Simulation summary

NaLiCO3 (space group P63/mmc) by r²SCAN (remark: doubtful: the cell and its end members may not have kept one structure) => ΔH_mix relative to Na2CO3 (P63/mmc) and Li2CO3 (P63/mmc) 74.62 meV/atom